Task: estimate the r2SCAN meta-GGA result for Bi1 Ge3 Pt4 Sr2 in P-4m2.
Answer: ε1 at 633 nm -6.3 and imaginary permittivity ε″ at 633 nm 16